transition-state theory on ωB97M-V//r2SCAN+rVV10 run on a-SiO2 (4.1 OH/nm²), reaction O-H* + Ru(EtCp)2 → O-Ru(EtCp)* + EtCpH (Ru(EtCp)2 = bis(ethylcyclopentadienyl)ruthenium) at a full inhibitor layer of pivalic acid (bound by tBuCOOH + OH* → C5H9O2* + H2O; 2.8 per nm²), less one molecule per cell,, at a gas pressure of 10 Pa, in a 1.45 nm² simulation cell (remark: not checked against measurements; an unconfirmed saddle; one patch of a glass that a learned potential made; the slab has a lower form; with estimated vibrations) finished: Arrhenius activation energy of the reaction from the adsorbed state (250 °C) = 2.32 eV, log10 of the rate constant of the reaction from the adsorbed state in s⁻¹ (250 °C) = -11.3, log10 of the reverse rate constant in s⁻¹ (250 °C) = 6.5, log10 of the reaction probability per collision (250 °C) = -20.3